Calculated properties

| compound | case | theory | remark | log10 of the equilibrium site occupancy (fraction of sites) by the intact molecule at 250 °C, neglecting reactions |
|---|---|---|---|---|
| methylated amorphous SiO2 (a model of SiOCH), with 2.8 Si-CH3 and 1.4 OH per nm² | RuO4 adsorbed on a full inhibitor layer of butyltrihydroxysilane (bound by Si(nBu)(OH)3 → SiC4H11O3* + H*; 2.8 per nm²), less one molecule per cell,, 1.45 nm² cell, gas at 10 Pa | transition-state theory on rev-vdW-DF2//r2SCAN+rVV10 | not checked against measurements; one patch of a glass that a learned potential made; the slab may have a lower form; with estimated vibrations | -6.2 |